{"formula": "an N vacancy with added H near the interface of Si3N4 on the polar faces of GaN", "case": "1.5 Å into the amorphous Si3N4 from interface 1, the Ga face, (0001), of GaN against Si3N4", "xc": "r2SCAN", "remark": "one site in one model; a metastable level in HSE06; the glass itself may hold the carrier; the passivant doesn't stay bonded at the defect; the defect moves or rebonds away from this site; the same calculation in HSE06 missed its lab check", "energy of the +2/+1 transition level relative to the valence-band edge of GaN [eV]": 1.58}